Calculations on a Sn atom occupying a Mo lattice site ($\mathrm{Sn_{Mo}}$) in MoC (molybdenum monocarbide) [P6$_3$/mmc] (1 out of 18) with PBEsol yield a ΔE$_{sub}$ of 4.35 eV. Calculations on a (10-10)-oriented Sc$_2$InN$_3$ surface [P-3m1] (14.0-Å-thick slab) with MACE-MPA-0 (machine-learned potential) yield a surface energy σ of 2.27 J/m².